First-principles data

[DFT-PBEsol] CoPt4, (10-11)-oriented film, approximately 7 Å thick, {733} in cubic notation, with iridium replacing the outermost platinum: electronic DOS in a window of about ±0.2 eV centered on the Fermi energy = 1.500 states/eV per atom, spin polarization near E_F = -11.12 %, maximum local spin moment = 1.968 μ_B
[DFT (LDA)] HfTe2 [R-3m], nanosheet, 1 monolayer: theoretical electronic band gap = 0.00 eV